Te5Se (C2) by LDA -> mixing energy relative to Se and Te in the P3121 structure 5.056 meV atom⁻¹